1. H–Si(111) (one Si–H bond per top-layer atom): HSE06 ΔSCF on r2SCAN+rVV10 geometries Si 2p3/2 core ionization energy at an interior site around 4 Å deep (from the vacuum level, calibrated to one experimental peak) 104.06 eV
2. uncovered (111) face of CoSi2 with a terminal silicon–cobalt–silicon trilayer, surface Si atom (bonded to 3 Co and 2 Si, and to C of the adsorbate; 0.1 Å below the adsorbate-free surface's top heavy atom) beside intact adsorbed CF3COOH, surface coverage 0.91 nm⁻²: RPBE ΔSCF on r2SCAN+rVV10 geometries (remark: its lab check passed, but had no case like this; at best metastable, as a reacted form is lower) Si 2p3/2 binding energy (referenced to the Fermi level, calibrated to one measured line) 99.35 eV, ΔE_B(Si 2p3/2) relative to the substrate line -0.14 eV
3. α-cristobalite SiO2(101) slab terminated by 2.4 Me3SiO and 2.4 OH groups per nm² of surface, surface Si atom (bonded to O and 2 C, and to O of the adsorbate; 1.2 Å below the adsorbate-free surface's top heavy atom) beside reacted tBuCOOH (turned into C6H13O2 (with CH3 from the slab, on Si)), surface coverage 0.61 nm⁻²: PBEsol ΔSCF on r2SCAN+rVV10 geometries (remark: its lab check passed, but had no case like this; one of several forms of this termination; other products may be lower) silicon 2p3/2 ionisation energy referred to the adsorbate-free surface's vacuum level after calibration against a single measured line 106.40 eV, ΔE_B(Si 2p3/2) relative to the substrate line -1.18 eV
4. a-Si3N4 with 4.3 NH2 sites and 4.3 NH sites per nm² of surface, surface Si atom (bonded to 4 N; 3.6 Å below the adsorbate-free surface's top heavy atom) beside intact adsorbed Ti(NMe2)4, surface coverage 0.86 nm⁻²: PBEsol ΔSCF on r2SCAN+rVV10 geometries (remark: its lab check passed, but had no case like this; one small patch, and a learned potential made the glass; the surface is metastable, as it has a lower form; partly dissociated, with a bond stretched by over 18%; a bond of the surface opens) silicon 2p3/2 ionisation energy referred to the adsorbate-free surface's vacuum level after calibration against a single measured line 105.18 eV, ΔE_B(Si 2p3/2) relative to the substrate line 0.07 eV
5. clean NiSi(010) surface (indexed in Pnma with b as the shortest axis), Si atom (bonded to 3 N, and to Ni of the surface) of intact adsorbed SiH(NMe2)3, surface coverage 0.89 nm⁻²: RPBE ΔSCF on r2SCAN+rVV10 geometries (remark: its lab check passed, but had no case like this; the thin slab distorts; the surface is metastable, as it has a lower form; at best metastable, as a reacted form is lower) Si 2p3/2 binding energy (referenced to the Fermi level, calibrated to one measured line) 101.45 eV, ΔE_B(Si 2p3/2) relative to the substrate line 1.77 eV
6. clean (0001) surface of ruthenium, Si atom (in C3H9Si; bonded to 3 C, and to 3 Ru of the surface) of reacted SiMe3Cl (split into C3H9Si (on Ru) and Cl (on Ru)), surface coverage 0.99 nm⁻²: RPBE ΔSCF on r2SCAN+rVV10 geometries (remark: its lab check passed, but had no case like this; other products may be lower) Si 2p3/2 binding energy (referenced to the Fermi level, calibrated to one measured line) 99.69 eV
7. clean C54-TiSi2(001), Si atom (bonded to 3 Cl and Si, and to Si of the surface) of intact adsorbed Si2Cl6, surface coverage 0.64 nm⁻²: PBEsol ΔSCF on r2SCAN+rVV10 geometries (remark: its lab check passed, but had no case like this; the thin slab distorts; the surface is metastable, as it has a lower form; partly dissociated, with a bond stretched by over 18%; at best metastable, as a reacted form is lower; a bond of the surface opens) Si 2p3/2 binding energy (referenced to the Fermi level, calibrated to one measured line) 101.27 eV, ΔE_B(Si 2p3/2) relative to the substrate line 2.11 eV
8. pristine GaN(10-10), Si atom (in ClH2Si; bonded to 2 H and Cl, and to N of the surface) of reacted SiH2Cl2 (split into ClH2Si (on Ga and N) and Cl (on Ga)), surface coverage 1.01 nm⁻²: PBEsol ΔSCF on r2SCAN+rVV10 geometries (remark: its lab check passed, but had no case like this; other products may be lower) silicon 2p3/2 ionisation energy referred to the adsorbate-free surface's vacuum level after calibration against a single measured line 106.71 eV